DFT results

Li2Cu5S5 (R-3m, No. 166) by r2SCAN, for the best-conducting or the mean polarisation -> lowest plasmon energy for the most conductive or the average polarisation 1.72 eV
Mg2Ni9Ga8 (I4/m, No. 87) by DFT-r2SCAN -> electron-phonon resistivity at 300 K along the direction of highest conductivity 15.66 micro-ohm cm
CaSn(OH)2S2 (P-3m1, No. 164) by DFT-HSE06 -> HSE06 conduction-band complexity factor 10.5, HSE06 electron effective mass along the lightest direction 0.36 m0, assured electron complexity factor (HSE06) 10.5, assured HSE06 electron DOS effective mass 2.61 m0, minimum direct CB1–CB2 splitting near the CBM (HSE06, up to 5 eV) 3.28 eV, limited electron density-of-states effective mass (HSE06) 0.89 m0
GaAl4N5 (P3m1) by DFT-HSE06 -> computed smallest direct gap 4.37 eV, computed band gap including spin-orbit coupling 4.36 eV
Ba3TeO6 (P21/c) by DFT-r2SCAN -> volume per atom 17 Å³ per atom
Ga (Pnnm, No. 58) by DFT-r2SCAN -> net spin moment 0.0 μ_B/atom
Be2Ga2SnO7 (Cmc21, No. 36) by DFT-r2SCAN -> G-modulus 72 GPa, Young's modulus E 190 GPa
NiSb2O6 (P42/mnm) by DFT-HSE06 -> band strength A of the most intense infrared absorption with the HSE06 hybrid functional 1926 km/mol per formula unit, HSE06 total integrated infrared absorption intensity per unit volume 64.38 km/mol per Å³, HSE06 IR intensity ratio I_max/ΣI 30 %, frequency of the highest optical mode at Γ calculated with the HSE06 hybrid functional, neglecting LO–TO splitting 816 cm^-1
MnCo5Ge2 (P4/mmm, No. 123) by DFT-r2SCAN -> computed bandgap energy 0.0 eV
Ca4In2Te5 (R-3m) by DFT-HSE06 -> computed smallest direct gap 1.49 eV
La3Tm (Pm-3m) by r2SCAN, quasi-harmonic to first order -> r2SCAN-calculated average linear thermal expansivity at T = 300 K 7.3 ×10⁻⁶ K⁻¹, r²SCAN mean coefficient of linear thermal expansion (CLTE) between 300 and 1000 K 8.0 ×10⁻⁶ K⁻¹, thermodynamic Gruneisen parameter γ_th at T = 300 K from the r2SCAN meta-GGA 0.51, r2SCAN thermal pressure coefficient at 300 K 0.61 MPa/K
LiPd2As (Fm-3m, No. 225), (331) surface by DFT-PBEsol -> vacuum work function 3.9 eV
Ac4AsS3 (R-3m, No. 166) by DFT-r2SCAN -> lowest plasma energy E_p over electric-field directions 4.41 eV, median-to-maximum ratio of the plasma frequencies along the three principal axes 1, solar absorptance α_s (flat surface) 44 %, daylight transmittance at a film thickness of 200 nm 7 %, Q_LSP (−ε′/ε″) at 555 nm 0.00, R(555 nm) 7 %
CuZn10Mn13Te24 (C222, No. 21) by r2SCAN+rVV10 -> G-modulus 15 GPa, Young's modulus E 40 GPa
LiMgScTeSe2 (R3m, No. 160) by DFT-r2SCAN -> density 4.11 g/cm3, energy above the lowest-energy combination of other phases 46 meV per atom, energy of cohesion 3.97 eV/atom
WMoTe4 (P-6m2), carriers: holes by full matrix elements in PBEsol, on HSE06's bands -> hole mobility calculated with full matrix elements 840 cm²/Vs
YZr2N3 (P-3m1, No. 164), spin-orbit: if heavy by isotropic Eliashberg theory in r2SCAN -> superconducting critical temperature T_c (isotropic Migdal–Eliashberg, r2SCAN, with any spin–orbit coupling correction) 8.8 K
NaAu3Ga4S8 (P2, No. 3) by r2SCANh (remark: without LO-TO splitting) -> ω_max(Γ) 395 cm^-1
YB2C2 (P4/mbm, No. 127), (112) surface by DFT-r2SCAN -> surface energy 1.9 J/m2
Mn2AlPN4 (I-4, No. 82) by DFT-r2SCAN -> formation energy from the elements -0.9 eV/atom
ScTiH3 (P4/nmm, No. 129) by DFT-r2SCAN -> density 3.40 g/cm3, energy above the lowest-energy combination of other phases 53 meV per atom, energy of cohesion 3.71 eV/atom, total DOS at the Fermi energy 0.34 per eV per atom
CaIn2SnN4 (Pmn21, No. 31) by DFT-r2SCAN -> formation energy from the elements -0.3 eV/atom
K2TiZnSi2 (P-4m2, No. 115) by r2SCANh -> net spin moment 0.0 μ_B/atom
In3Ta2O6 (C2/m) by r2SCAN+rVV10 -> lowest plasma energy E_p over electric-field directions 0.37 eV, median-to-maximum ratio of the plasma frequencies along the three principal axes 0.97, solar absorptance α_s (flat surface) 39 %, daylight transmittance at a film thickness of 10 nm 77 %, Q_LSP (−ε′/ε″) at 633 nm 1.49, R(633 nm) 60 %